Computed values

1. fluorinated wurtzite ZnO(10-10), with 11.9 F per nm², surface F atom (bonded to Si of the adsorbate; level with the adsorbate-free surface's top heavy atom) beside reacted SiMe3Cl (split into C3H9Si (on F) and Cl (on Zn)), coverage 0.75 per nm²: r²SCAN+rVV10 (remark: the surface is metastable, as it has a lower form; other products may be lower) surface–adsorbate F–Si bond length 1.67 Å